Calculated properties

compound	symmetry	system	theory	remark	result
polar orthorhombic (Pca21) HfO2 with Ba on 3.12% of the cation sites and compensating vacancies on 1.56% of the O sites	-	clamped to the polar phase's (111) plane at +3% biaxial strain, in its own lowest orientation, one quasi-random Hf31BaO63 cell	r2SCAN+rVV10	-	volume per cation site 34.60 Å³; mean in-plane stress (tensile positive) 8.5 GPa
a-SiOC (9 at.% C, H-free, Si42C10O64 supercell)	-	one triplet O2 molecule	transition-state theory on r2SCAN+rVV10	not checked against measurements; the glass is a bond-switching model; the search can miss sites where the gas takes an electron or reacts; uncertain by an order of magnitude or more; a real film may be far more permeable; in some cells the barrier is only a lower bound for its path	log10 of the permeation coefficient in mol/(m·s·Pa) (low-pressure limit, 25 °C, median of 5 cells) -21.1; log10 of the permeation coefficient in mol/(m·s·Pa) (low-pressure limit, 200 °C, median of 5 cells) -18.9; log10 of the permeation coefficient in mol/(m·s·Pa) (low-pressure limit, 400 °C, median of 5 cells) -17.7; log10 of the permeation coefficient in mol/(m·s·Pa) (low-pressure limit, 900 °C, median of 5 cells) -16.3
2H-MoSe2	P63/mmc	C on Se's site, with the pure elements as reservoirs	r2SCAN+rVV10 with HSE06 band edges	not checked against measurements	defect formation energy with E_F halfway between the VBM and CBM 3.36 eV; defect charge state q (E_F at midgap) 0.00 e
La,Gd-codoped polar orthorhombic (Pca2_1) ZrO2 with La on 3.12% and Gd on 3.12% of the cation sites and compensating vacancies on 1.56% of the O sites	-	stress-free, one quasi-random Zr30LaGdO63 cell, single domain, axis 1 the long one and 3 along the polarization as counted from fluorite	DFT-r2SCAN	not checked against measurements	elastic constant C11 335 GPa; elastic constant C22 355 GPa; elastic constant C33 357 GPa; elastic constant C23 116 GPa; elastic constant C13 100 GPa; elastic constant C12 128 GPa